With r2SCAN, we obtain for Si on a lattice site in simple cubic germanium (space group Pm-3m, no. 221) (1 of 32 replaced) an electronic density of states near the Fermi level (within about 0.4 eV) of 0.436 states/eV per atom.
Calculations on zirconium carbosulfide MAX phase (space group P63/mmc, no. 194) with LAK yield an electronic density of states near the Fermi level (within about 0.4 eV) of 0.243 states/eV per atom.